{"formula": "ReMoS2Se2", "sg": "C2/m", "case": "sheet, 2 layers", "xc": "PBE+D3(BJ)", "D(E) averaged from about 0.2 eV below to about 0.2 eV above EF [states/eV per atom]": 0.413}
{"formula": "WGeSi", "sg": "I4mm", "case": "(1 0 0) slab, film 8.2 angstroms in thickness", "xc": "PBE", "D(E) averaged from about 0.2 eV below to about 0.2 eV above EF [states/eV per atom]": 0.554}
{"formula": "MnNiZn2", "sg": "P4/mmm", "xc": "PBE", "D(E) averaged from about 0.2 eV below to about 0.2 eV above EF [states/eV per atom]": 0.598, "average band velocity magnitude at EF [10⁵ m/s]": 4.163, "electron spin polarization in an energy window around EF [%]": -38.25, "largest atomic spin magnetic moment [Bohr magnetons]": 2.643}
{"formula": "TiGeSi", "sg": "Fdd2", "case": "(010) surface, 4.3 Å film", "xc": "LDA", "D(E) averaged from about 0.2 eV below to about 0.2 eV above EF [states/eV per atom]": 0.753}
{"formula": "NbW2Mo", "sg": "Imm2", "xc": "PBEsol", "D(E) averaged from about 0.2 eV below to about 0.2 eV above EF [states/eV per atom]": 0.424, "average band velocity magnitude at EF [10⁵ m/s]": 7.519}
{"formula": "NiCuZn2", "sg": "P4/mmm", "case": "(1 1 0) slab, film 7.7 angstroms in thickness", "xc": "revPBE", "D(E) averaged from about 0.2 eV below to about 0.2 eV above EF [states/eV per atom]": 0.409}
{"formula": "IrRu2NiGe2", "sg": "P-4m2", "case": "(0 0 1) slab, film 6.2 angstroms in thickness", "xc": "PBE", "D(E) averaged from about 0.2 eV below to about 0.2 eV above EF [states/eV per atom]": 1.419}
{"formula": "Pd3B", "sg": "Pnma", "case": "(0 0 1) slab, film 7.2 angstroms in thickness", "xc": "PBEsol", "D(E) averaged from about 0.2 eV below to about 0.2 eV above EF [states/eV per atom]": 0.353}
{"formula": "Mg2ZnPd", "sg": "Fm-3m", "case": "(1 1 0) slab, film 4.6 angstroms in thickness", "xc": "rev-vdW-DF2", "D(E) averaged from about 0.2 eV below to about 0.2 eV above EF [states/eV per atom]": 0.522}
{"formula": "PdNiGeSi", "case": "(100)-oriented film, ca. 8 Å thick, in the ordered crystal's own setting, outermost Ge sites occupied by Zr", "xc": "optB88-vdW", "D(E) averaged from about 0.2 eV below to about 0.2 eV above EF [states/eV per atom]": 0.319}
{"formula": "platinum digermanide", "sg": "Pnnm", "case": "(0 0 1) slab, film 7.3 angstroms in thickness", "xc": "PBEsol", "remark": "doubtful", "D(E) averaged from about 0.2 eV below to about 0.2 eV above EF [states/eV per atom]": 0.482}
{"formula": "ZrTa2C3", "sg": "Immm", "case": "(0 0 1) slab, film 19.3 angstroms in thickness", "xc": "AM05", "D(E) averaged from about 0.2 eV below to about 0.2 eV above EF [states/eV per atom]": 0.297}
{"formula": "D023 titanium trialuminide", "xc": "r2SCAN", "D(E) averaged from about 0.2 eV below to about 0.2 eV above EF [states/eV per atom]": 0.318}
{"formula": "Ta6C2N", "sg": "P312", "case": "(11-20) slab, film 8.1 angstroms in thickness", "xc": "r2SCAN", "D(E) averaged from about 0.2 eV below to about 0.2 eV above EF [states/eV per atom]": 0.546}
{"formula": "Hf2TiCN2", "sg": "Imm2", "xc": "PBE", "D(E) averaged from about 0.2 eV below to about 0.2 eV above EF [states/eV per atom]": 0.325}
{"formula": "orthorhombic nickel monosilicide", "sg": "Pnma", "case": "(1 0 0) slab, film 5.1 angstroms in thickness", "xc": "PBE", "D(E) averaged from about 0.2 eV below to about 0.2 eV above EF [states/eV per atom]": 0.734}